Formula	Functional	Hf-N distance in the transition state (breaking bond) [Å]	Magnitude of the transition state's imaginary frequency (rigid slab) [cm-1]	Net Bader charge on the adsorbate in the transition state [e]	Zero-point correction to the forward barrier [eV]
conversion of Hf(N(CH₃)₂)4(NH₃)* to Hf(N(CH₃)₂)4* + NH₃* on the Hf/N-terminated (100) facet of HfN	rev-vdW-DF2	3.48	76	-0.79	-0.07